Computed values

Compound; Case; Method; Remark; Total energy referenced to the bulk monoclinic (P21/c) crystal and isolated H2O molecules at T = 0 K [meV per cation]
a free-standing (100) film of 6 cation layers cut from antipolar orthorhombic (Pbca) Hf0.5Zr0.5O2; indexed on a 10.0 × 5.2 × 5.1 Å cell, Hf and Zr in alternate planes, with 3 H2O taken up on each face per 27 Å² cell; one-shot HSE06 on r2SCAN+rVV10 orbitals and geometries; not checked against measurements; -29.5
substrate-free HfO2 film 5 cation layers thick, cut parallel to the (111) plane of the cubic Fm-3m crystal; surface loading of 4 H2O for every 44 Å² of each face; LDA on r2SCAN+rVV10 geometries; "not checked against measurements; the film left that phase as it relaxed, and what it became depends on the search"; -69.9